Computed values

- initially bare m-HfO2(-111) after adsorption of 6.9 HBr/nm², removal of one surface atom as H2O(g), cell area 1.31 nm²: r2SCAN+rVV10 (remark: not checked against measurements; a rebuilt layer, which a real surface needn't reach; an upper bound) E_rem, lowest value among the sites found, any ligands sourced from the surface 1.15 eV
- NH2/NH-terminated β-Si3N4(0001) (6.0 NH2 nm⁻², 6.0 NH nm⁻²), band of the symmetric N-H stretch of weakly hydrogen-bonded NH2 bonded to Si (4 modes per cell) at the reacting site before the step N-MoF5* + NH3 → N-MoF4(NH2)* + HF (earlier: MoF6 binds at N-H and loses F as HF; one surface proton had also moved), simulation cell of 1.5 nm²: r2SCAN+rVV10 avg. bond length (stretching bonds) 1.012 Å, Cartesian harmonic force constant k coupling the two atoms along their bond 41.8 eV/Å², hydrogen-bond length from H to F or N 2.40 Å
- a Ga dangling bond (backed by two As and one O) near the interface of Al2O3 on cation-terminated In0.5Ga0.5As(001), 0.5 Å into the In0.5Ga0.5As from interface 1, the upper cation-terminated (001) face of In0.5Ga0.5As against Al2O3, total charge +1, reaction: Ga-H + H in a bond of the channel → bare Ga + H2: r2SCAN + harmonic transition-state theory (remark: one path at one site in one model; the bonds that change differ from those named; the reactants have a lower arrangement; only H's modes are counted; no tunnelling; not checked against measurements) hydrogen-to-deuterium isotope effect on the forward reaction rate at 125 °C 1.9, hydrogen-to-deuterium isotope effect on the forward reaction rate at 400 °C 1.7
- NiAl(110) (clean surface), surface Al atom (bonded to 6 Ni and 3 Al, and to Cl and P of the adsorbate; level with the adsorbate-free surface's top heavy atom) beside reacted PCl3 (split into P (on Al and Ni) and 3 × Cl (on Al and Ni)), at a coverage of 1.08/nm²: r2SCAN ΔSCF on r2SCAN+rVV10 geometries (remark: its lab check passed, but had no case like this; other products may be lower) Al 2p3/2 BE shift from the substrate signal 0.73 eV, initial-state component of the Al 2p3/2 binding energy shift with respect to the substrate line 0.70 eV, final-state term of ΔE_B(Al 2p3/2) relative to the substrate peak 0.03 eV
- Ga/F co-substituted polar orthorhombic Hf0.5Zr0.5O2, Ga at 6.25% of the cation sublattice and F at 3.12% of the anion sublattice, σ = 0, one Hf15Zr15Ga2O62F2 SQS supercell, coherent polarization reversal with polar/spacer layer exchange: DFT (r2SCAN) (remark: the same calculation in r2SCAN+rVV10 missed its lab check; another path to the same state is lower; real films switch at far lower fields) E_c,int from the path's maximum slope, forward direction 12.3 MV/cm, homogeneous-switching coercive field from the path's steepest slope, backward 7.1 MV/cm
- low-density amorphous structure of InGaZnO4 at 5.24 grams per cubic centimetre, O atom (bonded to 2 In and 1 Zn; to 2 In and 2 Zn without the defect; 3.75 Å from the defect) at an O vacancy (charge +2; the missing O was bonded to 2 In and 2 Zn; nearest metals Zn at 2.3 Å, In at 2.5 Å, Zn at 3.1 Å, Ga at 3.3 Å and In at 3.3 Å): DFT (r2SCAN) (remark: such values missed their lab check; a learned potential made the glass) ¹⁷O quadrupolar coupling constant C_Q 5.70 MHz, asymmetry parameter of the nuclear quadrupole interaction 0.33
- amorphous SiO2 with 4.1 × 10¹⁴ Si-CH3 groups/cm², etch step (*O)3Si(CH3) + HF(g) → (*O)3SiF + CH4(g) (HF replacing CH3), reaction site: Si, initial bonds to O: 1.61, 1.64 and 1.66 Å, to C: 1.84 Å, bond broken: 1.84 Å, cell area: 1.45 nm²: HSE06-D3(BJ)//r2SCAN+rVV10 (remark: one patch of a glass that a learned potential made; one site of one small amorphous model) calculated HOMO–LUMO gap of the thin slab before the step, including surface states 6.96 eV, vacuum-aligned HOMO level of the starting slab -7.94 eV, E_LUMO − E_vac of the slab before reaction -0.98 eV, calculated thin-slab energy gap at the reaction saddle point, taking surface states into account 6.91 eV
- otherwise H-terminated Si(001)-2×1, band of the antisymmetric Ge-H stretch of GeH3 bonded to Si (4 modes per cell) at the reacting site after the step Ge2H6(g) → GeH3* + GeH3* (at the two atoms of one dimer (bare Si and bare Si)), simulation cell of 2.4 nm²: rev-vdW-DF2 (remark: not checked against measurements; the product may have lower forms) infrared intensity I_⊥ (per cell, field perpendicular to the surface plane) 15 km/mol